Simulation summary

According to DFT-HSE06, Mo$_6$NbTi (P4/mmm) has a near-Fermi-level density of states (DOS, window half-width ≈ 0.2 eV) of 0.486 states/eV per atom. According to DFT-HSE06, K$_{3}$RbAu$_{2}$Sb$_{2}$ (Pm) has a theoretical direct band gap of 1.583 eV. At the DFT-PBEsol level, Sn$_2$HfGeO$_8$ (P2/m) (remark: without LO-TO splitting) shows a highest-frequency Γ mode without LO–TO splitting of 773 1/cm. At the AM05 level, Cs$_2$SbO$_3$F (I4mm) (remark: doubtful) shows a CBM effective mass of 0.45 m_e. At the DFT-r2SCAN level, Sn$_2$GeSi (Fmm2) (-0.5% biaxial strain in the (100) plane) shows a near-Fermi-level density of states (DOS, window half-width ≈ 0.2 eV) of 0.071 states/eV per atom, a strain-induced change in total energy of 0.498 meV per atom and a direction-averaged in-plane stress σ$_{ip}$ (positive for tension) of -0.494 GPa. At the r2SCAN-L level, ZrSi2C3 (Imm2) shows a mean atomic volume of 12.1 Å³ per atom. At the DFT-r2SCAN level, MoTi$_2$Si$_2$ (C2/m) shows a near-Fermi-level density of states (DOS, window half-width ≈ 0.2 eV) of 0.856 states/eV per atom, a direction-averaged ω$_p$ of 3.644 eV and a ρ × λ (directional average) of 12.20 10⁻¹⁶ Ω m². At the DFT-HSE06 level, Cd$_4$BeSe$_3$Te$_2$ (Imm2) shows a mean atomic volume of 28.7 Å³ per atom. According to DFT-PBEsol, AlIn$_3$P$_3$Sb (R3m) has a frequency of the lowest Γ-point optical mode (negative values denote imaginary frequencies) of 53.05 1/cm. At the DFT-PBEsol level, Mo$_2$NbTa (Fm-3m) shows a theoretical bandgap of 0.00 eV. At the PET-MAD-S 1.6 (machine-learned potential) level, ZnMgSi$_2$As$_4$ (Pc) shows a mean atomic volume of 22.6 Å³ per atom. According to MACE-MPA-0 (machine-learned potential), CuSrGe$_3$ (I4mm) has a VRH shear modulus G of 17.78 GPa, an E$_{Hill}$ of 48.00 GPa, a C11 of 71.16 GPa, a C12 of 47.84 GPa, a C13 of 40.72 GPa and a C33 of 80.07 GPa.